First-principles data

compound & space group & system & method & remark & result \\
\hline
Sr2Rh2Ga3 & C2/m & Ru substituting for Rh, 1 in 8 & r²SCAN & - & average distance from the dopant site to its 5 nearest neighbors 2.549 Å; relative change in volume per atom 0.116 % \\
orthorhombic CdZnSnO$_4$ & Pmma, orthorhombic & substitutional Cl impurity at the O site (5-fold site), dopant: Cl, 6.25% & r²SCAN & doubtful: the result may have an error that comes from the set-up or the analysis & average distance from the dopant site to its 5 nearest neighbors 2.661 Å \\
hexagonal InGaO3 & P63/mmc & Ta substituting for Ga, 1 in 6 & r²SCAN & doubtful: the k-mesh, or the interpolation on it, may be too coarse & average distance from the dopant site to its 5 nearest neighbors 1.950 Å \\